crystal & space group & case & theory & remark & result & expt. \\
\hline
hexagonal Pt6InGa5 & P6/mmm, #191 & - & DFT (r2SCAN) & - & average volume per atom 18.0 A^3/atom & - \\
antifluorite Sr2Si & - & - & hybrid DFT (HSE06) & - & theoretical energy band gap 0.77 eV & - \\
orthorhombic MgBe3S4 & Pmn2_1, #31 & - & DFT (r2SCAN) & - & conduction-band effective mass 0.50 mₑ & - \\
hexagonal ordered Ni2Ge0.5Si0.5 & P-6m2, #187 & - & DFT (r2SCAN) & - & shear modulus 59 GPa; Young modulus 161 GPa & - \\
trigonal BaZnO2 & P3_121, #152 & - & a learned potential, on slabs that it relaxed and DFT didn't & - & area-weighted surface energy of the Wulff shape (MLIP-relaxed slabs, no DFT relaxation) 1.05 J m-2; area fraction of the dominant facet family in the Wulff shape (MLIP-relaxed slabs, no DFT relaxation) 20 %; Wulff shape flatness (MLIP-relaxed slabs, no DFT relaxation) 1.12; elongation of the equilibrium crystal shape from slabs relaxed with a machine-learned potential rather than DFT 1; Wulff shape sphericity (MLIP-relaxed slabs, no DFT relaxation) 0.97 & - \\
ScCu3 & Pmmn & - & DFT (r2SCAN) & - & average volume per atom 13.9 A^3/atom & - \\
K7Na & Fm-3m & (110) surface & DFT (r2SCAN) & - & vacuum work function 2.28 eV & - \\
triclinic ordered Na0.875Li0.125PtAsS2 & P1, #1 & - & rev-vdW-DF2 & - & net spin moment 0.00 μB per atom & - \\
tetragonal CsTa26Nb4S4 & P4/mmm, #123 & - & DFT (r2SCAN) & - & shear modulus 42 GPa; Young modulus 113 GPa & - \\
tetragonal YPd5Si & P4/mmm, #123 & - & DFT (r2SCAN) & - & bulk modulus 154 GPa & - \\
orthorhombic MgZnAlO2(BO3) & Pmc2_1, #26 & - & DFT (r2SCAN) & - & net spin moment 0.00 μB per atom & - \\
Li2Y(BH4)S2 & P3 & - & r²SCAN0 & - & net spin moment 0.00 μB per atom & - \\
triclinic Ge9Se16F4 & P1, #1 & - & r²SCAN+rVV10 & - & shear modulus 10 GPa; Young modulus 25 GPa & - \\
orthorhombic ScAl3C3 & Pnma, #62 & - & the study of doping limits (r²SCAN+rVV10, against HSE06's band edges) & - & p-type dopability limit above the valence band edge -0.26 eV; upper limit of the Fermi level under n-type doping, measured down from the CBM -1.11 eV & - \\
tetragonal Fe4CoSiB2 & I4/mcm, #140 & - & DFT (r2SCAN) & - & shear modulus 110 GPa; Young modulus 280 GPa & - \\
orthorhombic Ba6SrCuSn8O24 & Amm2, #38 & - & r²SCANh & the magnetic order is undecided & net spin moment 0.03 μB per atom & - \\
monoclinic Sr9In2As6Te3 & C2/m, #12 & - & r²SCAN+rVV10 & - & average volume per atom 32.3 A^3/atom & - \\
monoclinic Sr2SiO4 & - & (001) face & band alignment in G0W0 (on r²SCAN's bands) & about 1.3 eV more on a face of like energy & G₀W₀ ionization energy (IE) of the lowest-energy facet 6.19 eV; G0W0 electron affinity of the most stable surface -1.40 eV & - \\
monoclinic Li31MnO8SeCl15 & Cm, #8 & - & DFT (r2SCAN) & - & theoretical energy band gap 2.91 eV & - \\
NaFeAs2O7 & P-1 & - & r²SCAN+U & - & bulk modulus 42 GPa & - \\
tetragonal Cs3KIrSi22 & P4_2/mmc, #131 & - & DFT (r2SCAN) & - & net spin moment 0.00 μB per atom & - \\
monoclinic SrCa2Al2N4 & Cc, #9 & - & DFT (r2SCAN) & - & electronic contribution to the dielectric constant from r2SCAN 5.10 & - \\
tetragonal Zn2Al & P4/nmm, #129 & - & DFT (r2SCAN) & - & average volume per atom 14.9 A^3/atom & - \\
scheelite-type YVO4 & - & - & DFT (r2SCAN) & - & crystallographic density D_x 4.78 g/cm^3; energy above the convex hull of competing phases 24 meV/atom; cohesion energy 6.61 eV per atom & YVO4 (I41/amd): density 4.22 g/cm³ (298 K) \\
tetragonal CaGd2Al4SiO12 & I4_1/acd, #142 & (001) face & DFT (r2SCAN) & may be polar & surface energy γ 1.89 J m-2 & - \\
trigonal Rb2MnTeO6 & P-3m1, #164 & - & r²SCAN+U & - & net spin moment 0.00 μB per atom & - \\
FeGa3O6 & P-1 & - & r²SCAN+U & - & maximum magnetic moment on an individual atom 3.79 μ_B; saturation magnetisation μ_0M_s 0.00 T; energy advantage of parallel spin alignment over the best alternative arrangement -7 meV per magnetic atom & - \\
orthorhombic perovskite CaVO3 & - & - & r²SCAN+U & - & net spin moment 0.00 μB per atom & - \\
orthorhombic SmP3O9 & C222_1, #20 & - & r²SCAN+rVV10 & 4f moments left out & net spin moment 0.00 μB per atom & - \\
tetragonal Mg3Hf4ZrN8 & P-4m2, #115 & - & revTPSS & - & net spin moment 0.00 μB per atom & - \\
monoclinic V2F9 & Cc, #9 & - & r²SCAN+U+rVV10 & - & formation energy per atom -2.85 eV per atom & - \\
orthorhombic Mn4AuB4 & Immm, #71 & - & DFT-PBEsol & - & bulk modulus 237 GPa & - \\